r2SCAN+rVV10 run on Tl(0001)/B2O3(01−11) interface (remark: this method failed a lab check: a work of adhesion's change between two substrates) finished: separation work = 0.280 J m⁻², work of adhesion (capped at twice the metal surface energy) = 0.275 J m⁻², Young's contact angle = 114 degrees
r2SCAN+rVV10 run on Tm2O2S(01-11)/Y3GaO6(110) interface finished: ideal work of separation (W_sep) = 1.16 J m⁻², shortest nearest-neighbor distance across the interface = 2.20 Å, interface dipole (ID) = 1.43 eV
r2SCAN+rVV10 run on TiSi2(010) (Cmcm)/Sb2Te3(0001) interface (remark: this method failed a lab check: work of separation) finished: ideal work of separation (W_sep) = 1.20 J m⁻²
r2SCAN+rVV10 with HSE06 band edges run on GeS(100) contacted by Ag(111) (remark: this method failed a lab check: a barrier's change between two metals on one substrate) finished: n-type barrier height = 0.731 eV, p-type barrier height = 0.958 eV
r2SCAN+rVV10 run on Pb(110)/Li2CN2(101) interface finished: shortest nearest-neighbor distance across the interface = 2.95 Å, interface dipole (ID) = 0.798 eV
r2SCAN+rVV10 run on PdCu3(111)/LiZn(111) interface finished: ideal work of separation (W_sep) = 2.06 J m⁻², shortest nearest-neighbor distance across the interface = 2.38 Å, contact potential V_c = 2.01 eV
r2SCAN+rVV10 run on CuSbS2(001)/TlI(111) interface finished: ideal work of separation (W_sep) = 0.341 J m⁻², shortest nearest-neighbor distance across the interface = 2.64 Å, interface dipole (ID) = 0.169 eV
r2SCAN+rVV10 run on Sb2Te3(0001)/Sr3As4(010) interface finished: ideal work of separation (W_sep) = 0.482 J m⁻², shortest nearest-neighbor distance across the interface = 2.83 Å, interface dipole (ID) = 1.18 eV
r2SCAN+rVV10 run on PtSi(101)/Ti5Al2C3(0001) interface, lattice match 2 finished: ideal work of separation (W_sep) = 4.54 J m⁻², shortest nearest-neighbor distance across the interface = 2.49 Å, contact potential V_c = 0.281 eV
r2SCAN+rVV10 run on 4H SiC(11-20) on P21/c TaON(100) finished: ideal work of separation (W_sep) = 3.71 J m⁻², shortest nearest-neighbor distance across the interface = 1.65 Å, interface dipole (ID) = -0.220 eV
r2SCAN+rVV10 run on Ti(10-10)/SiC2N4(100) interface, lattice match 2 finished: shortest nearest-neighbor distance across the interface = 1.94 Å, interface dipole (ID) = -0.531 eV
r2SCAN+rVV10 with HSE06 band edges run on GeS(100) with a Na4OI2(001) overlayer finished: valence band offset (film relative to the substrate) = -0.439 eV, conduction band offset (film relative to the substrate) = 1.60 eV
r2SCAN+rVV10 with HSE06 band edges run on P63/mmc Os(0001) on I4/mmm Ca4Bi2O(001) (remark: this method failed a lab check: a barrier's change between two metals on one substrate) finished: n-type barrier height = 0.215 eV, p-type barrier height = 0.708 eV
r2SCAN+rVV10 with HSE06 band edges run on Cmcm La3TaO7(001) on Fm-3m Rb2O(110) finished: valence band offset (film relative to the substrate) = -1.42 eV, conduction band offset (film relative to the substrate) = 0.766 eV
r2SCAN+rVV10 run on Im-3m W(110) on F-43m HoAuSn(110) finished: shortest nearest-neighbor distance across the interface = 2.74 Å, interface dipole (ID) = 1.03 eV
r2SCAN+rVV10 with HSE06 band edges run on Ni(111) on HfSiO4(101) (zircon structure) finished: n-type barrier height = 3.73 eV
r2SCAN+rVV10 run on Na(110)/Pt2Ge3(201) interface, lattice match 4 finished: ideal work of separation (W_sep) = 1.47 J m⁻², shortest nearest-neighbor distance across the interface = 2.86 Å, contact potential V_c = -1.80 eV
r2SCAN+rVV10 with HSE06 band edges run on perovskite CaSnO3(010) with a tetragonal HfO2(001) overlayer finished: valence band offset (film relative to the substrate) = -0.0340 eV, conduction band offset (film relative to the substrate) = 2.06 eV
r2SCAN+rVV10 run on LaRh2(100)/AlGa3N4(010) [wurtzite (11-20)] interface finished: shortest nearest-neighbor distance across the interface = 2.14 Å, interface dipole (ID) = -0.635 eV
r2SCAN+rVV10 with HSE06 band edges run on InP(110) with a RbSmS2(10-14) overlayer (remark: 4f levels left out) finished: valence band offset (film relative to the substrate) = -0.833 eV, conduction band offset (film relative to the substrate) = 0.875 eV
r2SCAN+rVV10 with HSE06 band edges run on CuGaS2(110) contacted by Ti3AlC(110) (remark: this method failed a lab check: a barrier's change between two metals on one substrate) finished: n-type barrier height = 0.870 eV, p-type barrier height = 1.31 eV
r2SCAN+rVV10 run on Fm-3m Cu(110) on Fm-3m HfO2(110) (remark: this method failed a lab check: work of separation) finished: ideal work of separation (W_sep) = 1.90 J m⁻²
r2SCAN+rVV10 run on Cmcm SnSe(111) on P-3m1 Pr2O3(01-11) finished: ideal work of separation (W_sep) = 0.706 J m⁻², shortest nearest-neighbor distance across the interface = 2.13 Å, interface dipole (ID) = 0.955 eV
r2SCAN+rVV10 run on P4/mmm TiAl(110) on Pm-3m SrTiO3(100) (remark: this method failed a lab check: work of separation) finished: ideal work of separation (W_sep) = 2.44 J m⁻²